PbSeO3 (P21/m), +1.6% biaxial strain in the (001) plane
functional: rVV10
remark: without LO-TO splitting
top optical phonon: 720 cm⁻¹